Computed values

Crystal  Symmetry  Functional  Hole effective mass in the ab plane [m0]  mh* (∥ c) [m0]
AuBa8P5  I-4, tetragonal  r²SCAN+rVV10  3.4  1.6